First-principles data

Within DFT-r2SCAN, an O atom (bonded to 2 Ga and 1 Zn; 2.84 Å from the defect) at an O vacancy holding one H (charge +1; as H on metal; the missing O was bonded to 3 Ga; nearest metals Ga at 1.7 Å, Ga at 1.9 Å, Ga at 2.0 Å, Zn at 3.5 Å and Zn at 3.5 Å) in amorphous oxide with a metal composition of In:Ga:Zn = 1:3:2 (remark: such values missed their lab check; a learned potential made the glass) is found to have a nuclear quadrupole coupling constant C_Q of ¹⁷O of 5.28 MHz and a quadrupolar asymmetry parameter η<sub>Q</sub> of 0.51.